* wurtzite Al0.67Sc0.33N alloyed with Y at 4.17% of the cation sites, stress-free, one quasi-random Al30Sc16Y2N48 cell: r²SCAN (remark: the same calculation in r2SCAN+rVV10 missed its lab check) electromechanical coupling factor kt² 20.8 %
* Zn,O-codoped wurtzite AlN with 4.17% of the cation sites occupied by Zn and 4.17% of the anion sites by O, stress-free, one quasi-random Al46Zn2N46O2 cell: r²SCAN (remark: the same calculation in r2SCAN+rVV10 missed its lab check) electromechanical coupling factor kt² 6.3 %
* Al0.75Sc0.25N (wurtzite), Si content 12.5% of cation sites, compensating cation vacancies 4.17% of cation sites, stress-free, one quasi-random Al28Sc12Si6N48 cell: r2SCAN+rVV10 (remark: this method missed its lab check) electromechanical coupling factor kt² 14.4 %
* wurtzite AlN alloyed with Er at 25% of the cation sites, stress-free, one quasi-random Al36Er12N48 cell: DFT-LDA (remark: the same calculation in r2SCAN+rVV10 missed its lab check) electromechanical coupling factor kt² 13.9 %